DFT results

* gas-phase reaction In(NH2)(NMe2)2 → In(NH2)(NMe2) + NMe2: a collision-limit estimate on r2SCAN-D4//PBE0-D3(BJ) (remark: not checked against measurements) common logarithm of an upper bound on the high-pressure-limit rate constant in s⁻¹ at 200 °C -2.1, common logarithm of an upper bound on the high-pressure-limit rate constant in s⁻¹ at 300 °C 1.7, common logarithm of an upper bound on the high-pressure-limit rate constant in s⁻¹ at 400 °C 4.3
* beta-MoSi2 (P6222, No. 180), P replacing Si (P_Si): r2SCAN (remark: may be far off, from a poor partition) phosphorus Bader net charge at a total defect charge of +1 -0.78 e
* Cl-covered Si0.5Ge0.5(001)-2×1, strained to the lattice of Si (−2.0%), reaction SiH4(g) + Cl* → H* + SiH3Cl(g) (exchange with a surface group; the two bonds swap partners) at a surface Si atom, 2.36 nm² cell: r2SCAN+rVV10 (remark: one random arrangement of the alloy) formed H-Si bond length in the final state (FS) 1.49 Å
* single N-for-O substitution in an amorphous oxide with cation composition In:Ga:Zn = 2:1:1, where the host O had bonds of 1.84 Å to Ga, 1.86 Å to Zn and 2.14 Å to In: HSE06 (remark: a learned potential made the glass; not checked against measurements, and a related check on crystals missed; the RPA puts such levels lower in energy; one site in one model; includes a lasting rearrangement of the glass) (1+/1-) thermodynamic transition level below the conduction band edge 0.51 eV
* a-Ga-Zn-O (cation ratio Ga:Zn = 1:5), O atom (bonded to 1 Ga and 3 Zn; 2.67 Å from the defect) at an O vacancy holding one H (charge +1; as H on metal; the missing O was bonded to 1 Ga and 2 Zn; nearest metals Ga at 1.9 Å, Zn at 2.0 Å, Zn at 2.6 Å, Zn at 2.8 Å and Zn at 2.9 Å): HSE06 on r2SCAN geometries (remark: such values missed their lab check; a learned potential made the glass; includes a lasting rearrangement of the glass) ¹⁷O quadrupolar coupling constant C_Q 2.63 MHz
* Co(CO)3 + SiH4 → CoH(SiH3)(CO)3 (gas phase, oxidative addition): ωB97X-D3(BJ) q_Hirshfeld(Co) in the first reactant 0.06 e, length of the reacting Si–H bond in the second reactant 1.48 Å, Mayer bond order (MBO) of the reactive Si–H bond in the second reactant 0.96, Hirshfeld atomic charge q(Si) in the second reactant 0.29 e
* dried amorphous SiO2, with strained, exposed Si and 1.4 free OH per nm², Al atom (in C4H10Al; bonded to 2 C, and to O of the surface) of reacted AlEt3 (split into C4H10Al (on O) and C2H5 (on Si)), coverage 0.69 per nm²: PBEsol ΔSCF on r2SCAN+rVV10 geometries (remark: its lab check passed, but had no case like this; one small patch, and a learned potential made the glass; the surface is metastable, as it has a lower form; its calibration, in a metal, may not carry over; other products may be lower) Al 2p3/2 core-level binding energy (CLBE, from the surface's pre-adsorption vacuum level, aligned to one measured peak) 79.28 eV
* tetragonal (P42/nmc) phase of Hf0.5Zr0.5O2 doped with La on 6.25% of cation sites, with 1.56% of the O sites vacant for charge compensation, fully relaxed Hf15Zr15La2O63 supercell, one special quasi-random structure: HSE06 on r2SCAN+rVV10 geometries (remark: not checked against measurements; the tetragonal cell is distorted, and is tetragonal only on average) energy of the highest filled state with respect to the polar Pca2_1 phase's, with the anions as the alignment reference -0.08 eV, E_CBM − E_CBM(polar Pca21 phase), aligned at the anions 0.55 eV